Compound	Symmetry	System	Method	Result
BaNiPb3	I4mm	with the lattice vectors of BaNiSn3	r2SCAN meta-GGA	mean distance to the nearest neighbour 2.746 Å; mean distance from the Pb site to its first shell of neighbours 2.582 Å
SrTa4O11	P6322	+1% [1-100] uniaxial strain	r2SCAN meta-GGA	mean transverse strain -0.446 %
orthorhombic Cu3Ge	-	+2% biaxial strain parallel to (001)	r2SCAN meta-GGA	longest distance from Cu to its first shell of neighbours 2.681 Å; strain normal to the (001) plane -2.179 %
Mg2Cu4SiGeS6Se2	Cm	5 GPa	LAK	mean electron effective mass 0.40 electron masses
RbNiO6I	P312	4.5 GPa	DFT-LDA	hole mass (harmonic mean over directions) 3.420 m_e
PdCu8	I4/mmm	+1.2% [001] uniaxial strain	r2SCAN meta-GGA	computed band gap 0.00 eV
PtAuO2	P2/m	-	revTPSS	density of states within about 0.2 eV of the Fermi level 0.387 states/eV per atom
Co8Pt3	C2/m	-	SevenNet-0 (machine-learned potential)	volume 12.4 Å³ per atom